DFT results

La3KTe4 (space group P63/mmc, hexagonal), (0001) surface
functional: r2SCAN+rVV10
surface energy per unit area: 0.5 J/m2